Calculated properties

Task: estimate the HSE06 on r2SCAN geometries result for an O atom (bonded to 2 In and 2 Zn; 3.28 Å from the defect) at an O vacancy holding one H (charge +1; as H on metal; the missing O was bonded to 1 In and 3 Zn; nearest metals Zn at 1.9 Å, Zn at 2.0 Å, In at 2.0 Å, Zn at 2.8 Å and Zn at 3.3 Å) in am-InGaZnO4 (remark: such values missed their lab check; a learned potential made the glass; includes a lasting rearrangement of the glass).
Answer: ¹⁷O quadrupolar coupling constant C_Q 2.30 MHz